{"formula": "ordered CdSe0.5Te0.5(100) surface", "sg": "P4/nmm, no. 129", "case": "slab thickness = 8.3 Å", "xc": "PET-MAD-S 1.6 (machine-learned potential)", "surface energy [J/m2]": 0.12}
{"formula": "PbCd2ZnSe4(010) surface", "sg": "Cm, no. 8", "case": "slab thickness = 6.4 Å", "xc": "N12", "remark": "doubtful: it includes the strain energy of another functional's geometry", "surface energy [J/m2]": 0.12}
{"formula": "Ta2RuNiSi2", "sg": "R3m, no. 160", "xc": "r²SCAN+rVV10", "formation energy [eV/atom]": -0.50}
{"formula": "ZnSb2(001) surface", "sg": "P21/c, no. 14", "case": "slab thickness = 8.6 Å", "xc": "r2SCAN", "surface energy [J/m2]": 0.47}
{"formula": "ordered MoS0.5Se0.5Te", "sg": "Cm, no. 8", "case": "2D slab, 3-layer", "xc": "HSE06+D3", "calculated band gap [eV]": 1.39}
{"formula": "Zr2S3Se", "sg": "Pmn21", "case": "sheet, 2 layers", "xc": "HSE06+D3", "calculated smallest direct gap [eV]": 1.616}
{"formula": "Au6CuIn2(001) surface", "sg": "P42/mnm, no. 136", "case": "slab thickness = 4.0 Å", "xc": "PBEsol", "calculated band gap [eV]": 0.00}
{"formula": "Ti5Se4(101) surface", "sg": "I4/m, no. 87", "case": "slab thickness = 6.5 Å", "xc": "r²SCAN+D3(BJ)-ATM", "density of states within about 0.2 eV of the Fermi level [states/eV per atom]": 0.986}
{"formula": "CdHg2ZnS4", "sg": "I-42m", "case": "B substituting for Zn, 1 in 4", "xc": "SG4", "substitution energy [eV]": 1.96}
{"formula": "HfIrAl5", "sg": "P4/mmm, no. 123", "case": "neutral hafnium-on-iridium antisite, supercell of 56 atoms", "xc": "r2SCAN", "mean outward shift of the defect site's first shell of neighbours [Å]": 0.121, "largest shift of a host atom [Å]": 0.123}
{"formula": "hexagonal ZnTe", "sg": "P63mc, no. 186", "case": "niobium substituting for zinc, site fraction 1/18", "xc": "r²SCAN+D3(BJ)", "net spin moment of the cell [μB]": 3, "largest spin moment on one atom [μB]": 1.969}
{"formula": "ScZr2Zn5", "sg": "I4/mmm, no. 139", "xc": "LDA", "density of states within about 0.2 eV of the Fermi level [states/eV per atom]": 0.505}